At the r²SCAN level, Ga3Pd5 (Pbam, orthorhombic) shows an electronic DOS at the Fermi energy of 0.39 per eV per atom.